Computed values

| Formula | Symmetry | Case | Method | Remark | Result |
|---|---|---|---|---|---|
| InCrSe₃ | Cmc2₁ | - | rev-vdW-DF2 | - | hole conductivity effective mass (directional harmonic mean) 0.400 m₀; max. atomic spin moment ms 2.957 μB |
| Mo₄WNb₂ (100) | Fmm2 | d_slab = 6.3 Å | HISS | doubtful: it includes the strain energy of another functional's geometry | surface formation energy 3.75 J m-2 |
| L10 IrV | P4/mmm | As dopant on an Ir site, substituted fraction x = 1/16 | LDA | - | density of electronic states g(E) within roughly 0.4 eV on either side of the Fermi level 1.003 states/eV per atom |
| Cr₈Mo (101) | I4/mmm | d_slab = 5.4 Å | LDA | - | theoretical bandgap energy 0.00 eV |